DFT results

Q: What does DFT-r2SCAN give for hexagonal Ca7H12Cl2 (P-6)?
A: The bulk modulus B0 is 49 GPa.

Q: What does DFT-r2SCAN give for trigonal Zr2Rh2N (P-3m1)?
A: The bulk modulus B0 is 186 GPa.